amorphous InGaZnO4, In atom (bonded to 6 O; 3.96 Å from the defect) at an O vacancy holding one H (charge -1; as H on metal; the missing O was bonded to 1 In and 3 Ga; nearest metals Ga at 2.0 Å, Ga at 2.2 Å, Ga at 2.5 Å, In at 2.5 Å and In at 2.9 Å); r²SCAN (remark: not checked against measurements; a learned potential made the glass; metals trap two of the electrons, and in HSE06 such forms are almost never as stable as charge +1; without the cell's charged background, about 0.2 eV higher per unit of positive charge; with the core hole its sign may differ); initial-state contribution to the In 1s binding energy shift from the average over In atoms in the defect-free film 0.06 eV; initial-state ΔBE(In 1s) vs. the same atom without the defect 0.03 eV
amorphous In-Zn oxide (In:Zn = 1:3), In atom (bonded to 4 O; to 5 O without the defect; 2.28 Å from the defect) at an O vacancy (charge 0; the missing O was bonded to 2 In and 1 Zn; nearest metals Zn at 1.6 Å, In at 1.9 Å, In at 2.3 Å, Zn at 2.7 Å and Zn at 3.1 Å); r²SCAN (remark: not checked against measurements; a learned potential made the glass; it may ionize in a larger cell; with the core hole its sign may differ); initial-state contribution to the In 1s binding energy shift from the average over In atoms in the defect-free film 0.28 eV; initial-state ΔBE(In 1s) vs. the same atom without the defect 0.59 eV
a-InGaZnO (In:Ga:Zn = 10:1:1), In atom (bonded to 5 O; 2.79 Å from the defect) at an O vacancy holding one H (charge +1; as H on metal; the missing O was bonded to 3 In; nearest metals In at 1.9 Å, In at 2.2 Å, In at 2.8 Å, In at 3.3 Å and In at 3.6 Å); r²SCAN (remark: not checked against measurements; a learned potential made the glass; without the cell's charged background, about 0.2 eV higher per unit of positive charge; with the core hole its sign may differ); initial-state contribution to the In 1s binding energy shift from the average over In atoms in the defect-free film 0.54 eV; initial-state ΔBE(In 1s) vs. the same atom without the defect 0.43 eV
a-InGaZnO (In:Ga:Zn = 5:1:3), In atom (bonded to 6 O; 3.88 Å from the defect) at interstitial H (charge -1; as a hydroxyl; nearest metals Zn at 2.6 Å, In at 2.6 Å, Zn at 3.0 Å, In at 3.0 Å and In at 3.2 Å); r²SCAN (remark: not checked against measurements; a learned potential made the glass; it may ionize in a larger cell; metals trap two of the electrons, and in HSE06 such forms are almost never as stable as charge +1; includes a lasting rearrangement of the glass; without the cell's charged background, about 0.2 eV higher per unit of positive charge; with the core hole its sign may differ); initial-state contribution to the In 1s binding energy shift from the average over In atoms in the defect-free film 0.27 eV; initial-state ΔBE(In 1s) vs. the same atom without the defect 0.24 eV